First-principles data

4H-Ge [P63/mmc], (0001) surface, 20.0 Å film, hydrogen-capped by DFT-PBEsol => WF 4.28 eV
Cu2AlGaS4 [P-3m1], neutral Ga vacancy, 32-atom cell by DFT-PBE => average nearest-neighbor outward relaxation at the defect site 0.033 Å, largest displacement magnitude among host-lattice atoms 0.427 Å
TaNb2BiO10 [Amm2], Mo substituting for Nb (site 1 of 2), 1 in 4 by DFT (LDA) => total magnetic moment per cell 0.992 μB, maximum site-projected spin moment 0.153 μB
Sn2Ge2S5Se3 [Cm] by DFT-PBEsol (remark: doubtful) => DOS within ~0.4 eV of EF 0.139 states/eV per atom
FeCoO2 [P4/mmm], (110) surface, 6.3 Å film by DFT-PBEsol (remark: not the ground state) => WF 3.95 eV
Na3HF2 [C2/m], (001)-oriented surface, 12.7 Å film by DFT-PBEsol => IP 4.60 eV
IrTiO4 [Cmmm], (010)-oriented surface, 12.9 Å film by DFT-PBEsol => WF 5.91 eV
Al2GaIn2As5 [Cm], (010)-oriented surface, 8.3 Å film by HSE06@PBE => calculated lowest direct bandgap 1.926 eV